Calculated properties

Within r2SCAN, tetragonal Hf-Pt-Al compound Hf2PtAl2 (P4/mbm, tetragonal) is found to have a CIELAB lightness L* of 76, a CIE 1976 a* coordinate of 1, a yellowness (b*) of -1 and a chroma in the CIE L*a*b* colour space of 1.